First-principles data

crystal	symmetry	system	method	remark	defect formation energy E^f for a mid-gap Fermi level [eV]	favoured charge state with the Fermi energy at the middle of the band gap [e]	defect formation energy at the valence band maximum (q = +5) [eV]	defect formation energy at the valence band maximum (q = +3) [eV]	defect formation energy at the valence band maximum (q = +1) [eV]	defect formation energy at the valence band maximum (q = 0) [eV]
orthorhombic Mg1 O2 Zn1	Pmc2_1	P atom occupying an O lattice site, ordered alloy, lattice site 2a, coordination shell Mg ×2, Zn ×2 at avg. 1.98 Å, μ_i = μ_i(pure element)	HSE06	not checked against measurements	6.13	1	-3.28	0.44	4.20	6.31